At the ωB97M-V/SMD//B3LYP-D4 with no outer waters level, aqueous [Pd(C2H7NO)(H2O)2]²⁺ (square planar, singlet, ligand bound by 1 alcohol OH and 1 amine N, protonated at coordinated alcohol O; ligand, in any protonation state: ethanolamine) shows a Wiberg bond order of the Pd–N(amine) bond of 0.51, a Wiberg bond order from Pd to the ligand's alcohol OH of 0.32, a lowest Pd–H2O bond order (Wiberg) of 0.25 and a maximum Pd–OH₂ Wiberg bond index of 0.30.